First-principles data

[HSE06] hexagonal Ir1 Mn2 N1 [P-6m2], (11-20) face, 6.6 Å film (remark: doubtful: it includes the strain energy of another functional's geometry): specific surface energy = -1.53 J m⁻²